Simulation summary

[r2SCAN+rVV10 with dielectric-dependent hybrid r2SCAN band edges] AlP(110)/ZnSe(110): valence band offset E_v(AlP) − E_v(ZnSe) = -0.06 eV
[r2SCAN+rVV10 with HSE06 band edges] CdTe(100)/Te₂SO₇(010): valence band offset E_v(CdTe) − E_v(Te₂SO₇) = 4.25 eV, conduction band offset E_c(CdTe) − E_c(Te₂SO₇) = 0.72 eV